Computed values

According to r2SCAN+SOC, IrNiW2 in Pmm2 (uniaxial strain ε = -3% along [100]) has a volume of 13.9 Å³/atom.
At the DFT (PBEsol) level, Zr3N in P6322 shows a volume of 17.7 Å³/atom.
At the PET-MAD-S 1.6 (machine-learned potential) level, PtTa7 in I4/mmm shows a volume of 17.5 Å³/atom.
At the SCAN+rVV10 level, I6Pb2Zn in P-31m shows a volume of 39.9 Å³/atom.